With r2SCAN+rVV10, we obtain for HNMe2 adsorbed on Ru(0001), with a full layer of H in fcc hollows (coverage 0.99 per nm², intact) a shortest bond from adsorbate N to surface Ru of 2.61 angstrom and a largest C-N bond length change, adsorbed minus free molecule of 0.010 angstrom.